Calculated properties

With PET-OMat-S+D3(BJ) (machine-learned potential), we obtain for Mo4S3Se3Te2 in P3m1 a formation enthalpy of -0.66 eV atom⁻¹.
Calculations on orthorhombic MnFe2Ru2Ni7 in Pmmm, orthorhombic with MACE-MPA-0 (machine-learned potential) yield a formation enthalpy of 0.00 eV atom⁻¹.
Calculations on orthorhombic Ta2Nb2MoC5 in Imm2, orthorhombic with PET-OMat-S (machine-learned potential) yield a formation enthalpy of -0.44 eV atom⁻¹.
Calculations on trigonal RuWCN in P3m1, trigonal with SevenNet-l3i5 (machine-learned potential) yield a formation enthalpy of 0.19 eV atom⁻¹.